Computed values

Formula & Symmetry & Case & Functional & Remark & Result \\
\hline
ScZn₂Zr & Fm-3m & - & PET-MAD-S 1.6 (machine-learned potential) & - & ΔHf -0.3 eV/atom \\
Au₃In₂Pd & C2/m & - & PET-MAD-S 1.6 (machine-learned potential) & - & ΔHf -0.2 eV/atom \\
MgTi3O6 & R-3 & - & r²SCAN & doubtful: the gap is so narrow that the bands may be inverted & hole effective mass (harmonic mean over directions) 1.839 m₀ \\
ordered Ta₀.₆Nb₀.₄N & P-6m2 & C_N defect (next to 6 Nb), 6.67% C & OFR2 & - & near-Fermi-level density of states (DOS, window half-width ≈ 0.4 eV) 0.218 states/eV per atom \\
Br₂OY₂ & C2/m & 2D sheet, 2 layers & HISS+SOC & - & theoretical band gap 0.5 eV \\
(110) AlLaMgY surface & F-43m & 10.6 Å film & PBEsol & - & work function Φ 3.5 eV \\
CaPt2In7 & I4/mmm & neutral In vacancy (12-fold site), 30-atom cell & r2SCAN+SOC & - & near-Fermi-level density of states (DOS, window half-width ≈ 0.4 eV) 0.406 states/eV per atom \\
ZrAg4 & - & (001) film, about 14 Å thick ({110} on the underlying cubic axes), with Au for the outermost Ag & MS0 & - & work function Φ 4.0 eV \\
A15 Nb3Sn & Pm-3n & - & LDA & - & near-Fermi-level density of states (DOS, window half-width ≈ 0.4 eV) 1.185 states/eV per atom \\
MgGeP2 & I-42d & As substituting for Mg, 1 in 8 & optB88-vdW & doubtful: it includes the strain energy of another functional's geometry & substitution energy E_sub 3.1 eV \\
GeIn₆N₈Zn & Pm & Al_In defect (site 6 of 6), 1 in 12 & GW (G₀W₀@r2SCAN) & - & theoretical widest DOS gap near the Fermi level EF 0.603 eV; theoretical energy separation between the highest filled and lowest empty states 0.603 eV \\
Pt2SSe & P-4m2 & neutral Pt vacancy, 32-atom cell & CAM-B3LYP & - & theoretical energy separation between the highest filled and lowest empty states 2.347 eV \\
Al₃Au₄La₂Si & P-4m2 & - & PBEsol & - & near-Fermi-level density of states (DOS, window half-width ≈ 0.4 eV) 0.507 states/eV per atom \\
HfFeGe & P4/nmm & - & MACE-MPA-0 (machine-learned potential) & - & bulk modulus K 133 GPa \\
C₂InSc₄Sn & P-6m2 & Nb_Sc defect (site 1 of 2), 1 in 16 & PBEsol & - & substitution energy E_sub 0.0 eV \\
(100) Ir₂SnU₂ surface & P4/mbm & 11.4 Å film & PBEsol & - & work function Φ 3.3 eV \\
NaSe₈Ti₅ & C2/m & V_Se⁰ defect (site 4 of 4), 28-atom cell & LDA & - & near-Fermi-level density of states (DOS, window half-width ≈ 0.4 eV) 0.757 states/eV per atom \\
BCaNPd & P4/nmm & Ba_Ca defect, 1 in 16 & HISS+SOC & - & theoretical widest DOS gap near the Fermi level EF 0.365 eV; theoretical energy separation between the highest filled and lowest empty states 0.365 eV \\
Al₂SSeTe & Cc & - & PBEsol & - & ΔHf -0.7 eV/atom \\
(001) AlCrCu surface & P4/nmm & 8.4 Å film & HSE06 & - & work function Φ 4.8 eV \\
(001) CuPSe surface & Pnma & 8.0 Å film & PBEsol & - & work function Φ 5.1 eV \\
ScI₃ (scandium triiodide) & R-3 & 2D sheet, 2 layers & HSE06+D3 & - & cleaving energy 0.1 J/m² \\
CeSF (cerium fluorosulfide) & P4/nmm & - & HSE06 & doubtful: the run may have ended in a false, metastable or unconverged electronic or spin state & magnetic moment 0.3 μB/atom \\
(100) Ag₄Cu surface & P4/nmm & 7.1 Å film & PBEsol & - & work function Φ 4.3 eV \\